{"compound": "trigonal MoVN₂ (10-10)", "space_group": "P-3m1", "system": "9.6 Å slab", "method": "DFT-PBEsol", "surface energy σ [J m-2]": 2.36}
{"compound": "NaCl-type cerium monosulfide (110)", "system": "10.1 Å slab", "method": "DFT-PBE", "surface energy σ [J m-2]": 1.22}
{"compound": "tetragonal Rb₄HCl₃ (110)", "space_group": "P4/mmm", "system": "9.7 Å slab", "method": "DFT-PBE", "remark": "doubtful: it includes the strain energy of another functional's geometry", "surface energy σ [J m-2]": 0.09}
{"compound": "Ag", "space_group": "Fm-3m", "system": "(111) surface, 7.2 Å film", "method": "SCAN", "remark": "doubtful: it includes the strain energy of another functional's geometry", "surface energy σ [J m-2]": 0.95, "experimental value": "Ag (Fm-3m): mean surface energy = 1.14 J/m² (crystal-vapour)"}